HISS + transition-state theory with a kT/h prefactor predicts that an ordinary O atom close to the interface between Si4O5N2 and the underlying Si(001) (0.2 Å into the Si from interface 1, total charge +1, reaction: H in a bond of the channel → H on the interface's O) (remark: one path at one site in one model; an end point may not be fully relaxed; more than one step, with one saddle converged; not checked against measurements) has a zero-point-corrected log10 of the reverse reaction rate in s⁻¹ at 125 °C of -1.3 and a zero-point-corrected log10 of the reverse reaction rate in s⁻¹ at 400 °C of 4.8.
HSE06 + transition-state theory with a kT/h prefactor gives a vacant O site near the interface of SiO2 on the (001) surface of Si0.5Ge0.5 strained to Si (5.7 Å into the amorphous SiO2 from interface 1, total charge 0, reaction: Si-Si + H2 → Si-H + H-Si) (remark: one path at one site in one model; not checked against measurements) a zero-point-corrected log10 of the reverse reaction rate in s⁻¹ at 125 °C of -30.5 and a zero-point-corrected log10 of the reverse reaction rate in s⁻¹ at 400 °C of -12.5.
HSE06 + transition-state theory with a kT/h prefactor predicts that Ge dangling bond back-bonded to two Ge and one O near the HfO2/Ge(001) interface (0.4 Å into the Ge from interface 2, the lower (001) face of Ge against HfO2, total charge 0, reaction: among the atoms of Ge-H + HF, a step that breaks Ge-H, O-Hf, Hf-O, O-H and Hf-F and forms Ge-F, Hf-O and H-H) (remark: one path at one site in one model; a more direct path may be much lower; an end point may not be fully relaxed; may include a change elsewhere in the stack; more than one step, with one saddle converged; not checked against measurements) has a zero-point-corrected log10 of the reverse reaction rate in s⁻¹ at 125 °C of 10.0 and a zero-point-corrected log10 of the reverse reaction rate in s⁻¹ at 400 °C of 11.4.
HISS + transition-state theory with a kT/h prefactor gives an N vacancy near the interface of SiO2 on the polar faces of GaN (0.7 Å into the GaN from interface 2, the N face, (000-1), of GaN against SiO2, total charge +1, reaction: among the atoms of the N vacancy + H2, a step that breaks Ga-H and Si-H and forms Ga-H and Si-H) (remark: one path at one site in one model; a more direct path may be much lower; the products have a lower arrangement; not checked against measurements) a zero-point-corrected log10 of the reverse reaction rate in s⁻¹ at 125 °C of 8.5 and a zero-point-corrected log10 of the reverse reaction rate in s⁻¹ at 400 °C of 10.5.
HISS + transition-state theory with a kT/h prefactor predicts that an In dangling bond (backed by two As and two O) near the Al2O3/In-terminated InAs(001) interface (1.0 Å into the InAs from interface 1, the upper cation-terminated (001) face of InAs against Al2O3, total charge 0, reaction: In-H → bare In + H in a nearby bond) (remark: one path at one site in one model; the atom ends bonded to another, not bare; the bonds that change differ from those named; an end point may not be fully relaxed; more than one step, with one saddle converged; HSE06 and r2SCAN have different tops; not checked against measurements) has a zero-point-corrected log10 of the reverse reaction rate in s⁻¹ at 125 °C of -0.4 and a zero-point-corrected log10 of the reverse reaction rate in s⁻¹ at 400 °C of 5.3.
HISS + transition-state theory with a kT/h prefactor gives a Ge dangling bond (backed by two Si and one Ge) near the interface of SiO2 on relaxed Si0.25Ge0.75(001) (0.9 Å into the Si0.25Ge0.75 from interface 1, total charge 0, reaction: Ge• + H2O → Ge-OH + H) (remark: one path at one site in one model; the released atom ends up bonded, not free; the products have a lower arrangement; not checked against measurements) a zero-point-corrected log10 of the reverse reaction rate in s⁻¹ at 125 °C of 7.0 and a zero-point-corrected log10 of the reverse reaction rate in s⁻¹ at 400 °C of 9.6.
RPBE + transition-state theory with a kT/h prefactor predicts that Si dangling bond back-bonded to two Si and one O near the SiO2/Si(001) interface (1.2 Å into the Si from interface 1, total charge 0, reaction: Si• + NH3 → Si-NH2 + H) (remark: one path at one site in one model; the bonds that change differ from those named; the released atom ends up bonded, not free; only one step of a longer route, starting from an intermediate; the products have a lower arrangement; not checked against measurements) has a zero-point-corrected log10 of the reverse reaction rate in s⁻¹ at 125 °C of 10.9 and a zero-point-corrected log10 of the reverse reaction rate in s⁻¹ at 400 °C of 11.9.
HISS + transition-state theory with a kT/h prefactor predicts that Ge dangling bond back-bonded to two Ge and one O near the GeO2/Ge(001) interface (0.9 Å into the Ge from interface 1, total charge 0, reaction: among the atoms of Ge-H + HCl, a step that breaks Ge-H and O-H and forms Ge-Cl and H-H) (remark: one path at one site in one model; a more direct path may be much lower; the products have a lower arrangement; not checked against measurements) has a zero-point-corrected log10 of the reverse reaction rate in s⁻¹ at 125 °C of 10.9 and a zero-point-corrected log10 of the reverse reaction rate in s⁻¹ at 400 °C of 11.9.